Simulation summary

## amorphous SiO2 slab bearing 4.1 OH per square nanometer of surface, band of the torsion of OH bonded to Si (mixed with the C-C stretch of CH3 bonded to C; the higher in wavenumber of 2 such; one mode per cell) at the reacting site after the step O-H* + Hf(NEtMe)4 → O-Hf(NEtMe)3* + HNEtMe, A_cell = 1.5 nm²
r2SCAN+rVV10 results
remark: not checked against measurements; one small patch, and a learned potential made the glass; the product may have lower forms
IR intensity per cell with the field normal to the surface: 0.1 km/mol

## Si(100)-(2×1)-H phase with all dimers doubly occupied as H–Si–Si–H, band of the antisymmetric C-H stretch of CH2 bonded to two C (mixed with the antisymmetric C-H stretch of CH2 bonded to C and Si; one mode per cell) at the reacting site after the step Si-H* + Si(nPr)(OMe)3 → Si-Si(nPr)(OMe)2* + MeOH, A_cell = 1.2 nm²
r2SCAN+rVV10 results
remark: not checked against measurements; this method's intensities are noisy on Si and Ge, and weak ones by twofold or more; the product may have lower forms
IR intensity per cell with the field normal to the surface: 1.1 km/mol